Calculated properties

- surface Ca vacancy on Ca/Si-terminated CaSi(001) (CrB structure), ideal truncation of the bulk crystal: RPBE + transition-state theory with r2SCAN vibrations (remark: the same calculation in r2SCAN missed its lab check on pure metals' adatoms; its lowest form is Si vacancy plus Si on Ca's site; may not be converged with the cell's size; this ideal face wouldn't be stable in equilibrium) common logarithm of the surface mass-transport product δD (cm³/s) for diffusion along [100] in stoichiometric material at 100 °C -41.3, common logarithm of the surface mass-transport product δD (cm³/s) for diffusion along [100] in stoichiometric material at 300 °C -30.1, common logarithm of the surface mass-transport product δD (cm³/s) for diffusion along [100] in stoichiometric material at 400 °C -27.0
- V_Si on the Si-terminated (011) surface of MnP-type IrSi, unreconstructed, termination with the lowest surface energy: PBEsol + transition-state theory with r2SCAN vibrations (remark: the same calculation in r2SCAN missed its lab check on pure metals' adatoms; the perfect crystal would probably distort at 0 K; the crystal distorts easily, so it may depend on the cell; may not be converged with the cell's size) log10 of the surface mass-transport diffusivity δD (cm³/s) at 100 °C across [100], stoichiometric crystal -47.4, log10 of the surface mass-transport diffusivity δD (cm³/s) at 300 °C across [100], stoichiometric crystal -34.2, log10 of the surface mass-transport diffusivity δD (cm³/s) at 400 °C across [100], stoichiometric crystal -30.5
- Ni vacancy on Ni/Si-terminated fluorite NiSi2(331), unreconstructed, termination with the lowest surface energy: PBEsol + transition-state theory with r2SCAN vibrations (remark: the same calculation in r2SCAN missed its lab check on pure metals' adatoms; its lowest form is Si vacancy plus Si on Ni's site; which defect holds an off-stoichiometry is unsure; a lower path may exist; this ideal face wouldn't be stable in equilibrium) common logarithm of the surface mass-transport product δD (cm³/s) for diffusion along [-110] in stoichiometric material at 100 °C -31.5, common logarithm of the surface mass-transport product δD (cm³/s) for diffusion along [-110] in stoichiometric material at 300 °C -23.8, common logarithm of the surface mass-transport product δD (cm³/s) for diffusion along [-110] in stoichiometric material at 400 °C -21.6